Within r²SCAN+U, the MoLaO$_3$ (010) surface (space group Pnma, orthorhombic) (remark: may be polar) is found to have a surface energy of 1.75 J/m2.
the Ni$_6$Gd$_3$Si$_2$ (110) surface (space group Im-3m, cubic) was studied in r2SCAN, where its surface energy equals 1.54 J/m2.
the CuKTe (11-24) surface (space group P6$_3$/mmc, hexagonal) was studied in r2SCAN, where its surface energy equals 0.34 J/m2.
the Cr$_3$Ta$_2$Si (11-20) surface (space group P6$_3$/mmc, hexagonal) (without spin polarization) was studied in r2SCAN, where its surface energy equals 3.27 J/m2.
Within r2SCAN, the Co$_2$TaB$_2$ (112) surface (space group I4/mmm, tetragonal) (without spin polarization) is found to have a surface energy of 3.02 J/m2.
the GaZn$_3$Cu$_4$ (112) surface (space group P4/mmm, tetragonal) was studied in r2SCAN, where its surface energy equals 1.22 J/m2.
Within r2SCAN, the Ir$_3$B$_2$ (331) surface (space group Fdd2, orthorhombic) is found to have a surface energy of 2.25 J/m2.
the CdCuAgSiS$_4$ (110) surface (space group I-4, tetragonal) was studied in r2SCAN, where its surface energy equals 0.57 J/m2.